DFT results

Compound, System, Method, Remark, Result
product complex of the gas-phase abstraction Ni(tmeda)Cl2 + O → Ni(CH3N(CH2)CH2CH2N(CH3)CH3)Cl2 + OH, triplet; tmeda: tetramethylethylenediamine, r2SCAN-D4//ωB97X-D3(BJ), not checked against measurements; spin-contaminated, enthalpy at 298 K relative to the separated reactants -209.2 kJ/mol
an N vacancy with added 2 H near the interface of Si3N4 on Si(001), 2.1 Å into the amorphous Si3N4 from interface 1, DFT-HSE06, one site in one model; shallow levels aren't counted; includes a wider rearrangement of the stack; the defect moves or rebonds away from this site, stable charge with the Fermi level at the VBM of Si 3 e; stable charge with the Fermi level at the CBM of Si -1 e
4H-silicon carbide, "Fᵢ-Al_Si pair, at a hexagonal (h) Si lattice site, total spin moment 1 μB in the -1 charge state and 0 μB in the -2 charge state", DD-r2SCAN, "one charge is never the lowest (negative U); the pair isn't bound at some charges; from an extrapolated curve; such barriers missed their lab check, and real ones can be far lower", Marcus capture barrier (electron capture at charge -1) 0.43 eV; classical capture barrier from the configuration-coordinate curves (hole capture at charge -2) 0.18 eV; Marcus capture barrier (hole capture at charge -2) 0.03 eV
Bi at the Σ3 (111)[1-10] symmetric tilt grain boundary in bcc Mo, one solute atom per 0.69 nm², DFT-r2SCAN, not checked against measurements, free-surface segregation energy from a substitutional site in bulk Mo (negative if bound) (solute at its most stable site on either fracture surface) -4.56 eV
SiH₂I₂ + H₂O₂ → SiHI₂OOH + H₂ (gas-phase protonolysis), -, ωB97X-D3(BJ), -, "activation entropy at 298 K and 1 bar (from separated reactants, singlet path) -160.6 J/(mol K); zero-point contribution to the activation enthalpy (from separated reactants, singlet path) -6.9 kJ/mol"
monoclinic hafnium oxide, "Agᵢ defect, charge 0, spin 1/2, about C1 symmetry, nucleus: Hf with 7 O at 2.06 to 2.27 Å and 1 Ag at 2.75 Å, 2.75 Å from the atom with the most spin", DD-PBE0 on HSE06 geometries, "hardly checked against measurements for such a metal; this charge is never the stable one; the orbital term is left out, and may be large; the isotropic part lacks core polarization", isotropic ¹⁷⁷Hf hyperfine coupling a 6.37 MHz; axial ¹⁷⁷Hf hyperfine coupling b (A∥ = a + 2b) 4.67 MHz
"fluorinated MgO(111), with 13.1 bridging F per nm²", "band of the antisymmetric Mg-F stretch of F bonded to three Mg (mixed with the Mg-F stretch of F bonded to three Mg; motion of the slab's own bonds; 15 modes per cell), 0.9 nm² per periodic cell", rev-vdW-DF2, not checked against measurements, "infrared intensity (per cell, field normal to the surface) 0.0 km/mol"
hydroxylated wurtzite ZnO(0001) with 5.6 bridging OH/nm², "reaction O-ZnEt* + H2O2 → O-Zn(OEt)* + H2O (oxidant's insertion; following O-H* + ZnEt2 → O-ZnEt* + C2H6; the grafted Zn is bonded to one O and one OH of the surface), in-plane supercell area 1.08 nm²", r2SCAN+rVV10, not checked against measurements; the polar slab has an unscreened field, adsorption energy before reaction (negative if bound) -1.61 eV